When a (11$\bar{2}$0)-oriented La$_{2}$PTe surface in R3m, #160 (8.5 Å thick film) is calculated with GGA-PBEsol, the specific surface energy is 1.02 J m-2.
We ran HSE06 on zinc incorporated on the magnesium sublattice (ZnMg) in post-perovskite magnesium metagermanate (sublattice concentration 1/6) and found that its cell parameter a is 2.805 Å, its unit-cell parameter b is 9.354 Å, its length of lattice vector c is 6.941 Å, its avg. dopant–NN distance (8 neighbors) is 2.254 Å and its per-atom volume change ΔV/V$_{0}$ is 0.424 %.
We ran r²SCAN on Zr2TeSe in Amm2 and found that its V/N is 22.1 A^3/atom.
When a neutral indium-on-titanium antisite (InTi) (15-fold site) in Ti$_{3}$InN in Cmmm, #65 (supercell of 30 atoms) is calculated with GGA-PBEsol, the average DOS within approximately ±0.4 eV of the Fermi level is 0.658 states/eV per atom.